{"compound": "bare wurtzite ZnO(10-10)", "system": "In atom (in C2H6In; bonded to 2 C, and to 2 O of the surface) of the adsorbed product of the step InMe3 → InMe2* + Me*, coverage 0.75 per nm²", "method": "r2SCAN+rVV10", "remark": "the product may have lower forms", "bonded In–C distance [Å]": 2.16, "shortest In(adsorbate)–O(surface) bond length [Å]": 2.21, "max. In-O bond length (adsorbate-substrate) [Å]": 2.27, "vertical position with respect to the top non-H surface atom prior to adsorption [Å]": 1.7}